{"compound": "MgZn3Te4", "space_group": "P-43m", "system": "(100) surface", "method": "r2SCAN+rVV10", "specific surface energy [J m-2]": 0.51}
{"compound": "GdLa", "space_group": "P6_3/mmc", "system": "(10-10) face", "method": "r²SCAN", "specific surface energy [J m-2]": 0.80}
{"compound": "F4INb2", "space_group": "Im-3m", "system": "(100) face", "method": "r2SCAN+rVV10", "specific surface energy [J m-2]": 0.24}
{"compound": "CaN2Ti", "space_group": "P4/nmm", "system": "(101) face", "method": "r²SCAN", "specific surface energy [J m-2]": 1.27}
{"compound": "MgGeSb2", "space_group": "I-42d", "system": "(102) surface", "method": "r2SCAN+rVV10", "specific surface energy [J m-2]": 0.64}
{"compound": "Ba2O7Pa2", "space_group": "Fd-3m", "system": "(110) face", "method": "r2SCAN+rVV10", "specific surface energy [J m-2]": 1.45}
{"compound": "NiO4Sb", "space_group": "Cmmm", "system": "(010) face", "method": "r²SCAN", "specific surface energy [J m-2]": 0.52}
{"compound": "AgCa3Pd12", "space_group": "Im-3m", "system": "(211) face", "method": "r²SCAN", "specific surface energy [J m-2]": 1.32}
{"compound": "Al2BeC2", "space_group": "P1", "system": "(001) face", "method": "GGA-PBEsol", "specific surface energy [J m-2]": 1.47}
{"compound": "BInPd8", "space_group": "R-3", "system": "(01-12) face", "method": "r²SCAN", "specific surface energy [J m-2]": 1.60}
{"compound": "BaHgSe2", "space_group": "Pnma", "system": "(112) face", "method": "r2SCAN+rVV10", "specific surface energy [J m-2]": 0.55}
{"compound": "BaHf2O6Pb", "space_group": "Fm-3m", "system": "(210) face", "method": "r²SCAN", "specific surface energy [J m-2]": 1.30}